First-principles data

- Ca3PClBr2 (P4/mmm): GW (G₀W₀@PBE) calculated band-gap energy 3.46 eV
- ScFe4Si2 (P42/mnm), (001) surface, 9.3 Å film: DFT-HSE06 calculated band-gap energy 0.00 eV